Computed values

Compound & Space group & Theory & Result & experimental value \\
\hline
monoclinic SrLaO$_{2}$(O$_{2}$) & Cm & r2SCAN meta-GGA & density 4.84 g/cm³; energy above competing phases 93 meV/atom & - \\
rhombohedral Al$_{3}$SnGeSb$_{3}$ & R3m & r2SCAN+rVV10 & density 4.55 g/cm³; energy above competing phases 40 meV/atom; cohesive energy 3.53 eV/atom & - \\
tetragonal CuInGe$_{2}$N$_{4}$ & I$\bar{4}$ & r2SCAN+rVV10 & density 6.57 g/cm³; energy above competing phases 44 meV/atom; cohesive energy 4.39 eV/atom; states at Fermi level 0.01 per eV per atom & - \\
VO2 & I4/m & r2SCAN+U & density 3.82 g/cm³; energy above competing phases 88 meV/atom; states at Fermi level 0.09 per eV per atom & VO2 (P21/c): density = 4.65 g/cm³ (specific gravity) \\